Calculations on the (110) twist grain boundary (Σ = 3) of Mo containing interstitial impurities, C in cavity 1 and S in cavity 2 with PET-MAD (a learned potential) yield an energy of segregation per defect of -0.735 eV and an excess volume of 0.795 angstrom.
Calculations on gallium substituted for silicon at site 3 (next to 1 Ge and 3 Si) in atomic plane 5 of wide sample 3 of an amorphous Ti<sub>0.50</sub>(Si,Ge)0.50 contact on Si<sub>0.5</sub>Ge<sub>0.5</sub> with PET-MAD (a learned potential, unrelaxed) yield a ΔE<sub>seg</sub> (bulk reference) of 0.0926 eV.
Calculations on a Σ13(320) grain boundary in Cu with C in hole 1 and O in hole 3 and C for its tight atom, in a 2-fold cell with PET-MAD (a learned potential) yield an energy of segregation per defect of -0.475 eV and an excess volume of 0.693 angstrom.
Calculations on a Σ5(210) CSL boundary in Rh decorated with O at interstice no. 1 with r2SCAN (our DFT code, on a learned potential's structure) yield a specific GB resistivity γ of 0.8032 fΩ m².
Calculations on the oxygen adlayer formed by exposing W(110) to 1000 langmuirs of O<sub>2</sub> at 350 K with the mean of r2SCAN and BEEF-vdW yield an adsorption energy of the last-adsorbed oxygen atoms of -3.38 eV and an average E<sub>ads</sub> of O of -3.85 eV.
Calculations on atomic oxygen on the Ru(0001) surface with RPA (GPAW) yield an E<sub>ad</sub> of O at 1/4 ML coverage of -2.83 eV, a differential E<sub>ad</sub> of O (θ from 1/4 to 1/2 ML) of -2.27 eV and an adsorption energy E<sub>ads</sub> of the O added between 1/2 and 1 ML of -1.64 eV.
With r2SCAN (VASP, on a learned potential's structure), we obtain for the phosphorus hop along the Si¹⁺–O–Sn linkage, where Sn takes the place of Si⁴⁺, at the interface of (110)-oriented silicon with SiO<sub>2</sub> (model A, crossing path 34, Si–O–Si angle of 164°) subjected to +0.7% strain a formation energy with respect to the atom in crystalline silicon of 2.71 eV and a reaction energy of the hop of -0.615 eV.
Calculations on substitutional As on Si site 1 (2 Ti and 3 Si neighbours) in plane 1 of the a-Ti<sub>0.50</sub>Si<sub>0.50</sub>/Si contact (wide sample 1) with a tunnelling model on r2SCAN (VASP, relaxed) yield a log₁₀ of the contact resistance-area product in Ω·cm² of -9.33.